NbSiC2 (P3m1) by PET-OMat-S (machine-learned potential) → shear modulus (VRH average) 60.26 GPa, isotropic Young's modulus in the Voigt–Reuss–Hill (VRH) scheme 163.2 GPa, second-order elastic constant C11 317.6 GPa, second-order elastic constant C12 100.4 GPa, second-order elastic constant C13 117.2 GPa, second-order elastic constant C33 382.8 GPa
In3P2Sb (P3m1) by PBEsol → formation energy per atom -0.12 eV/atom
TiPbBa2O6 (P4/mmm) by MACE-MPA-0 (machine-learned potential) → B0 123 GPa
WS2 (P-3m1) by GFN1-xTB (tight binding) → DOS within ~0.2 eV of EF 0.381 states/eV per atom, Fermi-surface average of vF 4.401 10⁵ m/s, shear modulus (VRH average) 39.79 GPa, isotropic Young's modulus in the Voigt–Reuss–Hill (VRH) scheme 98.28 GPa, energy relative to the 2H phase 262.3 meV/atom, Poisson's ratio (Voigt–Reuss–Hill average) 0.235 [measured: WS2 (P63/mmc): Young's modulus 302.4 GPa (monolayer)]
Ru2WNb2Ta (P4mm), (110) in-plane biaxial strain of -0.75% by r2SCAN → a 3.191 Å, cell parameter along the c axis 9.453 Å, ρ_calc 12.99 g/cc, mean distance to the closest neighbouring atom 2.720 Å, shortest center-to-vertex distance in the Ru coordination polyhedron 2.700 Å, longest Ru bond length in the first coordination shell 3.203 Å
TiS3, free-standing 2D crystal by HSEsol → electron affinity χ 4.77 eV
AlYN2 (R-3m) by PBEsol → formation energy per atom -1.42 eV/atom
GaAlIn3N2Sb3 (Cm) by BLYP (remark: doubtful: it includes the strain energy of another functional's geometry) → formation energy per atom -0.01 eV/atom
Ti3Co3Ge2Si (P-62m), +0.5% biaxial strain in the (0001) plane by PBE → a 6.195 Å, cell parameter along the c axis 3.669 Å, ρ_calc 6.722 g/cc, mean distance to the closest neighbouring atom 2.452 Å, shortest center-to-vertex distance in the Ti coordination polyhedron 2.608 Å, longest Ti bond length in the first coordination shell 3.210 Å
GaCu2ScO4 (P-31m) by LDA → hole effective mass (harmonic mean over directions) 2.227 m_0
SnScGeSbSe5 (P3m1), +2% biaxial strain parallel to (0001), zero out-of-plane strain by optB88-vdW → calculated smallest direct gap 0.719 eV
Al2HfCN2 (I4/mmm) by SevenNet-l3i5 (machine-learned potential) → formation energy per atom -0.93 eV/atom